First-principles data

Calculations on CaAg₂Au₁₀ (No. 69) with DFT (r2SCAN) yield a minimum silver–gold bond distance d_min of 2.74 Å, an Au–Au nearest-neighbor distance of 2.77 Å and a minimum calcium–gold bond distance d_min of 3.25 Å.